{"formula": "Rb4MgP2", "sg": "R-3m", "xc": "r2SCAN", "calculated smallest valence-to-conduction band gap at the same k-point [eV]": 0.907}